Simulation summary

HSEsol run on CaSn2GeO7 (space group Cmcm, #63) finished: ΔEf = -2.07 eV atom⁻¹
r²SCAN+rVV10 run on Ba3SnSi3Se (space group Cc, #9) finished: D_calc = 4.57 g/cm3, energy above the convex hull of competing phases = 18 meV atom⁻¹, cohesive energy Ec = 4.39 eV atom⁻¹
DFT (r2SCAN) run on Ca2Pd2Sb (space group Fdd2, #43) finished: G-modulus = 24 GPa, Young's modulus E = 64 GPa
DFT (r2SCAN) run on Ru4Al3Ge (space group Pmmm, #47) finished: B0 = 228 GPa
DFT (r2SCAN) run on YHf2Re6 (space group I41/amd, #141), (211) face finished: surface energy σ = 2.91 J m⁻²
the study of a defect (r²SCAN+rVV10, against HSE06's band edges) run on HfSnO3 (space group P21/c, #14), indium substituting for tin finished: defect formation energy (DFE) with EF at the center of the band gap, under defect-favoring growth conditions = 0.49 eV
r²SCAN+rVV10 run on SrBiSbO6 (space group P312, #149), neutral oxygen vacancy defect, μ_O at the O-rich limit finished: ΔEf = 2.34 eV
r²SCAN+rVV10 run on scandium(III) selenide (space group Fddd, #70) finished: average volume per atom = 23.9 A^3/atom
DFT (PBEsol) run on Mg13Cu15Be5 (space group P3m1) finished: average volume per atom = 14.0 A^3/atom
r²SCAN+rVV10 run on GeNb3S6 (space group P63/mcm, #193) finished: D_calc = 4.63 g/cm3, energy above the convex hull of competing phases = -12 meV atom⁻¹, cohesive energy Ec = 5.42 eV atom⁻¹, density of states at the Fermi level = 0.29 per eV per atom; vs measured: GeNb3S6 (2H-NbS2 superstructure, hexagonal): density = 4.64 g/cm³ (calculated from lattice parameters, X-ray)
hybrid DFT (HSE06) run on MgAlBO4 (space group Pnma, #62) finished: calculated smallest valence-to-conduction band separation at the same k-point = 8.46 eV
the study of a defect in DD-RSH-CAM (with r²SCAN's lattice and size correction) run on strontium gallium tantalate (space group I4/m, #87), sodium substituting for strontium finished: DD-RSH-CAM donor ionization energy = 5.51 eV, DD-RSH-CAM acceptor ionisation energy of the defect, measured from the valence band edge = 1.56 eV, min(ET − EV, EC − ET) for the deepest defect level in DD-RSH-CAM = 1.56 eV
r²SCAN+rVV10 run on InGaI3 (space group P21/c), (211) surface finished: surface energy σ = 0.17 J m⁻²
DFT (r2SCAN) run on In4HfRu(BO3)6 (space group P-1, #2) finished: total magnetic moment per atom = 0.00 Bohr magnetons per atom
DFT (r2SCAN) run on Nb4SiC2 (space group Cmcm, #63) finished: G-modulus = 120 GPa, Young's modulus E = 308 GPa
DFT (r2SCAN) run on Pb2O3 (space group P-31m) finished: total magnetic moment per atom = 0.00 Bohr magnetons per atom